Calculated properties

With DFT-r2SCAN, we obtain for triclinic Sr5Mo2N7 (P-1) a bulk modulus B0 of 71 GPa.
With DFT-r2SCAN, we obtain for orthorhombic CaYZn10 (Pmmm) a bulk modulus B0 of 82 GPa.
Calculations on hexagonal GdCdGa (P-62m) with DFT-r2SCAN yield a bulk modulus B0 of 72 GPa.
With DFT-r2SCAN, we obtain for cubic Ho2O3 (Ia-3) a bulk modulus B0 of 159 GPa. Measurements on Ho2O3 (Ia-3) find a bulk modulus of 134 GPa (293 K).
With DFT-r2SCAN, we obtain for hexagonal AuSi (P6_3/mmc) a bulk modulus B0 of 115 GPa.
Calculations on tetragonal PbLa2S4 (I-42d) with DFT-r2SCAN yield a bulk modulus B0 of 68 GPa.
With DFT-r2SCAN, we obtain for hexagonal LaTaSi3 (P6_3/mmc) a bulk modulus B0 of 126 GPa.
Calculations on tetragonal Nb5Se2 (I4/mmm) with r²SCAN+rVV10 yield a bulk modulus B0 of 86 GPa.